Simulation summary

| crystal | case | functional | remark | spin multiplicity of the ground state |
|---|---|---|---|---|
| gaseous Ir(PMe3) | name: (trimethylphosphine)iridium | ωB97M-V//ωB97X-D3(BJ) | - | 2 |
| gaseous PtF⁻ | anion of: platinum monofluoride | ωB97M-V//ωB97X-D3(BJ) | - | 1 |
| gaseous IrMeCl3⁻ | anion of: trichloro(methyl)iridium | ωB97M-V//ωB97X-D3(BJ) | a ground state's spin is unsure | 1 |
| gaseous Si(CF3)Cl | name: chloro(trifluoromethyl)silicon | ωB97M-V//ωB97X-D3(BJ) | - | 1 |
| gaseous Ir(CO)(PH3)⁻ | anion of: carbonyl(phosphine)iridium | ωB97M-V//ωB97X-D3(BJ) | - | 1 |
| gaseous IrF3(OH)⁺ | cation of: trifluoro(hydroxo)iridium | ωB97M-V//ωB97X-D3(BJ) | a ground state's spin is unsure | 1 |
| gaseous FeCp(CO)⁺ | cation of: carbonyl(cyclopentadienyl)iron | ωB97M-V//ωB97X-D3(BJ) | a ground state's spin is unsure | 5 |
| gaseous MoCp(CO)2⁺ | cation of: dicarbonyl(cyclopentadienyl)molybdenum | ωB97M-V//ωB97X-D3(BJ) | a ground state's spin is unsure | 3 |